Task: estimate the ωB97M-V//r2SCAN+rVV10 result for AlCl₃ adsorbed on hydroxylated m-ZrO₂(1̄11), 4.5 bridging OH nm⁻² (coverage 0.75 × 10¹⁴ cm⁻², molecular state) (remark: not checked against measurements; a bond of the surface opens).
Answer: energy of adsorption from half an isolated Al₂Cl₆ molecule -3.12 eV

Q: What does B2GP-PLYP-D3(BJ)//ωB97X-D3(BJ) give for the gas-phase dissociative electron attachment e⁻ + SiHEt2 → SiHEt + C2H5⁻ (remark: not checked against measurements)?
A: The thermochemical threshold Eth(0 K) is 2.95 eV.